First-principles data

hexagonal WCu3Al2 (P63/mmc) by EAM (force field) (remark: doubtful: it relaxed to a cell whose proportions differ from the given one's by over 8%) -> min. optical phonon freq. at Γ (imag. as negative) -62.31 1/cm
trigonal SnZnS2 (P-3m1) by GGA-PBEsol -> min. optical phonon freq. at Γ (imag. as negative) -50.73 1/cm
As2TeSeBr2 (Pm) by rVV10 -> min. optical phonon freq. at Γ (imag. as negative) 57.91 1/cm
hexagonal CeNi3B2 (P6/mmm) by PET-OMat-S (machine-learned potential) -> min. optical phonon freq. at Γ (imag. as negative) 73.56 1/cm
monoclinic Pd8Sn3 (C2/m) by r²SCAN -> min. optical phonon freq. at Γ (imag. as negative) 46.97 1/cm
monoclinic C2H4N4 (P21/c) by CHGNet 0.3.0+D3(BJ) (machine-learned potential) -> min. optical phonon freq. at Γ (imag. as negative) 21.14 1/cm
bromoform (CHBr3) (P63), at 4.5 GPa by r2SCAN+D3(BJ) -> min. optical phonon freq. at Γ (imag. as negative) 61.30 1/cm
tetragonal MnNiAl2 (P4/mmm) by HSE (remark: doubtful: the result may have an error that comes from the set-up or the analysis) -> min. optical phonon freq. at Γ (imag. as negative) -239.3 1/cm
triclinic C30H36Br2N2O4 (P-1), at 0.5 GPa by rVV10 (remark: doubtful: the cell isn't fully relaxed) -> min. optical phonon freq. at Γ (imag. as negative) 32.57 1/cm
monoclinic YS2 (yttrium disulfide) (C2/m) by GGA-PBEsol -> min. optical phonon freq. at Γ (imag. as negative) 85.09 1/cm, ε_∞ (isotropic average) 7.274, long-wavelength refractive index n_∞ averaged over polarisation directions 2.697
trigonal Ba6NiCu (P-31c) by GGA-PBEsol -> min. optical phonon freq. at Γ (imag. as negative) 26.42 1/cm
orthorhombic NbMo2Ge2Si4 (Fmm2) by GGA-PBEsol -> min. optical phonon freq. at Γ (imag. as negative) 134.3 1/cm
tetragonal Sc5AgSe8 (I-4) by PET-MAD-S 1.6 (machine-learned potential) -> min. optical phonon freq. at Γ (imag. as negative) -79.46 1/cm
rhombohedral Al5P4As (R-3m) by MACE-MPA-0 (machine-learned potential) -> min. optical phonon freq. at Γ (imag. as negative) 76.13 1/cm
β-tetrathiafulvalene (C6H4S4), at 4 GPa by PET-OMat-S+D3(BJ) (machine-learned potential) -> min. optical phonon freq. at Γ (imag. as negative) 18.07 1/cm
tetragonal Ba2Au4GaGe3 (P-4m2) by MACE-MPA-0 (machine-learned potential) -> min. optical phonon freq. at Γ (imag. as negative) 29.01 1/cm
rhombohedral Pd2PtNi3 (R-3m) by EAM (force field) -> min. optical phonon freq. at Γ (imag. as negative) 68.99 1/cm
LaHI2 (P63/mmc) by PET-OMat-S+D3(BJ) (machine-learned potential) -> min. optical phonon freq. at Γ (imag. as negative) 19.07 1/cm
tetragonal TiPt2Al (P4/mmm) by GGA-PBEsol -> min. optical phonon freq. at Γ (imag. as negative) 80.29 1/cm
YMnRh2 (P4/mmm) by GGA-PBEsol -> min. optical phonon freq. at Γ (imag. as negative) 102.5 1/cm
tetragonal Hf2ZrTiO8 (P-42m), +1% biaxial strain in the (001) plane by GGA-PBEsol -> min. optical phonon freq. at Γ (imag. as negative) 101.8 1/cm, ε_∞ (isotropic average) 5.643, long-wavelength refractive index n_∞ averaged over polarisation directions 2.376, n_e − n_o 0.001
Fe2CoPt8 (C2/m) by SevenNet-l3i5 (machine-learned potential) (remark: doubtful: it relaxed to a cell whose proportions differ from the given one's by over 8%) -> min. optical phonon freq. at Γ (imag. as negative) 64.15 1/cm
YCuC (P42/mmc) by GGA-PBEsol -> min. optical phonon freq. at Γ (imag. as negative) 73.30 1/cm
trigonal TlMgBiI6 (P312) by GGA-PBEsol -> min. optical phonon freq. at Γ (imag. as negative) 18.31 1/cm, ε_∞ (isotropic average) 5.686, long-wavelength refractive index n_∞ averaged over polarisation directions 2.385
KAu2AsO4 (I222) by MACE-MPA-0 (machine-learned potential) -> min. optical phonon freq. at Γ (imag. as negative) 30.48 1/cm
La5N4As (Immm) by SevenNet-0 (machine-learned potential) -> min. optical phonon freq. at Γ (imag. as negative) -104.7 1/cm
La2CoRu2Ni (C2/m) by MACE-MPA-0 (machine-learned potential) -> min. optical phonon freq. at Γ (imag. as negative) 49.42 1/cm
monoclinic Os2Al3Ga (C2) by PET-OMat-S (machine-learned potential) -> min. optical phonon freq. at Γ (imag. as negative) 110.9 1/cm
cubic Ta5W3 (Im-3m) by r²SCAN -> min. optical phonon freq. at Γ (imag. as negative) 124.9 1/cm
rhombohedral Ti4C3As (R-3m) by PET-OMAD-S (machine-learned potential) -> min. optical phonon freq. at Γ (imag. as negative) 112.4 1/cm
tetragonal Co4AgSn5 (P4/mmm) by PET-OMat-S (machine-learned potential) -> min. optical phonon freq. at Γ (imag. as negative) -30.77 1/cm
tetragonal Ti3WRu3Co (P4mm) by LDA (remark: doubtful) -> min. optical phonon freq. at Γ (imag. as negative) 70.89 1/cm